DFT results

* 2H-WSe2 in P63/mmc, -2% biaxial strain in the (0001) plane: PBE+D3(BJ) calculated smallest direct gap 1.708 eV [observed: unstrained WSe2 (2H, P63/mmc): smallest direct gap = 1.78 eV (single crystal, 117 K, A exciton series limit, n = 2 to 5, thickness above 200 nm, exciton absorption series)]